decomposition of surface-bound O3 to surface-bound O2 and oxygen adatom on Pt(111)
functional: harmonic transition-state theory on optB88-vdW//rev-vdW-DF2
remark: the same calculation in rev-vdW-DF2 missed its lab check on barriers; it probably has a faster way to split
log10 of the rate constant of the forward reaction in s⁻¹ at 200 °C: 11.5
log10 of the rate constant of the forward reaction in s⁻¹ at 300 °C: 11.7
log10 of the rate constant of the forward reaction in s⁻¹ at 400 °C: 11.8
log10 of the reverse rate constant in s⁻¹ at 300 °C, per site at unit coverages: -1.5
log10 of the reactive sticking coefficient at 300 °C: 0.0

decomposition of surface-bound CH3C(C)CH to surface-bound CH2C(C)CH and hydrogen adatom on Ru(10-15)
functional: harmonic transition-state theory on rev-vdW-DF2
remark: this method missed its lab check on barriers
log10 of the rate constant of the forward reaction in s⁻¹ at 200 °C: 5.4
log10 of the rate constant of the forward reaction in s⁻¹ at 300 °C: 6.6
log10 of the rate constant of the forward reaction in s⁻¹ at 400 °C: 7.5
log10 of the reverse rate constant in s⁻¹ at 300 °C, per site at unit coverages: 8.2

the reaction SiHCl3* → SiHCl2* + Cl* on Ru/Si-terminated CsCl-type RuSi(110)
functional: harmonic transition-state theory on RPBE//rev-vdW-DF2
remark: it probably has a faster way to split; DFT didn't follow the whole path; the reactant is unbound in this method, so this means little
log10 of the rate constant of the forward reaction in s⁻¹ at 200 °C: 2.1
log10 of the rate constant of the forward reaction in s⁻¹ at 300 °C: 3.9
log10 of the rate constant of the forward reaction in s⁻¹ at 400 °C: 5.1

decomposition of surface-bound SiHF to surface-bound SiF and hydrogen adatom on Rh(211)
functional: harmonic transition-state theory on rev-vdW-DF2
remark: this method missed its lab check on barriers
log10 of the rate constant of the forward reaction in s⁻¹ at 200 °C: 11.1
log10 of the rate constant of the forward reaction in s⁻¹ at 300 °C: 11.4
log10 of the rate constant of the forward reaction in s⁻¹ at 400 °C: 11.6
log10 of the reverse rate constant in s⁻¹ at 300 °C, per site at unit coverages: 0.9